Calculated properties

Within HSE06 at r2SCAN's lattice, a nearest-neighbor Mg_Si–C_Si pair in alpha-quartz SiO₂ (charge -1, C1 symmetry, local vibrational mode: the highest of 2, mainly a stretch of O-C) (remark: its lab check passed, but had no case like this) is found to have a harmonic wavenumber of 1785 cm-1.

A nearest-neighbor Oᵢ–S_Si pair in c-Si (charge +2, Cs symmetry, local vibrational mode: the highest of 2, an asymmetric Si-O-Si stretch) was studied in HSE06 at r2SCAN's lattice, where its harmonic wavenumber (64-site cell, one k-point) equals 1143 cm-1.

Within r²SCAN, a nearest-neighbor C_O–C_O pair in α-Al₂O₃ (charge -2, C1 symmetry, local vibrational mode: the 2nd highest of 2 found about its light atoms, shared by the defect's C and C) (remark: its lab check passed, but had no case like this) is found to have a harmonic wavenumber of 967 cm-1 and a harmonic wavenumber (¹³C in place of ¹²C at both of the defect's C) of 942 cm-1.

The band of the bend of OH bonded to two Hf (the higher in wavenumber of 2 such; 2 modes per cell) at the reacting site before the step O-H* + WF6 → O-WF5* + HF on hydroxylated monoclinic HfO2(-111), with 2.3 terminal OH and 2.3 bridging OH per nm² (1.3 nm² cell) was studied in rev-vdW-DF2 (remark: such values missed their lab check in r2SCAN+rVV10), where its harmonic wavenumber (intensity-weighted mean) equals 1075 cm-1.

The band of the antisymmetric deformation of CH3 bonded to Si (4 modes per cell) at the reacting site after the step N-H* + SiMe3Cl → N-SiMe2Cl* + CH4 on β-Si₃N₄(0001) surface terminated with 6.0 NH₂ and 6.0 NH per nm² (1.5 nm² cell) was studied in PBEsol (remark: such values missed their lab check in r2SCAN+rVV10; the product may have lower forms), where its harmonic wavenumber (intensity-weighted mean) equals 1380 cm-1.

Within r²SCAN, a nearest-neighbor Hᵢ–Ta_Hf pair in hafnium zirconium oxide HfZrO₄ in Pc (polar orthorhombic phase, Hf and Zr in alternate (001) planes, charge -2, C1 symmetry, local vibrational mode: the highest of 3) is found to have a harmonic wavenumber of 1848 cm-1 and a harmonic wavenumber (D in place of the defect's H) of 1314 cm-1.

A nearest-neighbor Oᵢ–S_Ge pair in Ge-I (at the measured lattice, charge 0, C1 symmetry, local vibrational mode: the highest of 4, an asymmetric Ge-O-Ge stretch) was studied in HSE06, where its harmonic wavenumber (64-site cell, one k-point) equals 860 cm-1.

gaseous [(LiI)2]⁺ (doublet, rearranged, cation of: lithium iodide dimer) was studied in ωB97X-D3(BJ), where its harmonic wavenumber (mode 1 of 6 in ascending order) equals 91 cm-1, its harmonic wavenumber (mode 2 of 6 in ascending order) equals 127 cm-1, its harmonic wavenumber (mode 3 of 6 in ascending order) equals 261 cm-1, its harmonic wavenumber (mode 4 of 6 in ascending order) equals 282 cm-1, its harmonic wavenumber (mode 5 of 6 in ascending order) equals 372 cm-1 and its harmonic wavenumber (mode 6 of 6 in ascending order) equals 385 cm-1.

Within PBEsol, the band of the torsion of OH bonded to Ga (the 2nd highest in wavenumber of 4 such; 2 modes per cell) on GaN(0001), with OH on three in four of the top Ga atoms and H2O on the rest (1.0 nm² cell) (remark: the slab has an unscreened polarization field) is found to have a harmonic wavenumber (intensity-weighted mean) of 591 cm-1.

The band of the symmetric C-H stretch of CH3 bonded to N (2 modes per cell) at the reacting site after the step SiMe3(NMe2) → SiMe3* + NMe2* on bare AlN(10-10) (0.9 nm² cell) was studied in rev-vdW-DF2 (remark: the product may have lower forms), where its harmonic wavenumber (intensity-weighted mean) equals 2816 cm-1.

The band of the up-and-down vibration of H bonded to three Ru (one mode per cell) at the reacting site before the step Cl* + H* → HCl (earlier: HCl dissociates at a bond to H) on bare ruthenium (0001) substrate (1.0 nm² cell) was studied in rev-vdW-DF2 (remark: such values missed their lab check in r2SCAN+rVV10), where its harmonic wavenumber equals 1103 cm-1.

gaseous IrO3⁻ (triplet, anion of: iridium trioxide) was studied in ωB97X-D3(BJ), where its harmonic wavenumber (mode 1 of 6 in ascending order) equals 243 cm-1, its harmonic wavenumber (mode 2 of 6 in ascending order) equals 288 cm-1, its harmonic wavenumber (mode 3 of 6 in ascending order) equals 290 cm-1, its harmonic wavenumber (mode 4 of 6 in ascending order) equals 906 cm-1, its harmonic wavenumber (mode 5 of 6 in ascending order) equals 907 cm-1 and its harmonic wavenumber (mode 6 of 6 in ascending order) equals 971 cm-1.